DFT results

Mg₂HfGeO₆ in R3, rhombohedral, R3 ordered phase, 100% dissimilar pairs | AM05 (remark: doubtful: it includes the strain energy of another functional's geometry) | energy measured from that of the R3 ordering with an unlike-pair fraction of 46%: 3.652 meV atom⁻¹